Simulation summary

According to r2SCAN, triclinic Pt8 S7 Se1 (P1, no. 1) has an energy relative to the composition-weighted average of PtS and PtSe in their P42/m forms of 6.358 meV atom⁻¹.